Computed values

compound  case  functional  remark  lg(r/s⁻¹) per vacant site for reaction from the gas phase at 100 °C and 1 Torr  lg(r/s⁻¹) per vacant site for reaction from the gas phase at 200 °C and 1 Torr  lg(r/s⁻¹) per vacant site for reaction from the gas phase at 300 °C and 1 Torr  lg(r/s⁻¹) per vacant site for reaction from the gas phase at 400 °C and 1 Torr
SiO₂(101) (α-cristobalite, 4.9 single silanols/nm²)  reaction O-SiHCl2* + H2 → O-SiH2Cl* + HCl (co-reactant's ligand exchange; following O-H* + SiHCl3 → O-SiHCl2* + HCl; the grafted Si is bonded to one O of the surface), 1.63 nm² surface cell  transition-state theory on r2SCAN+rVV10  this method missed its lab check on barriers  -23.5  -17.7  -13.9  -11.2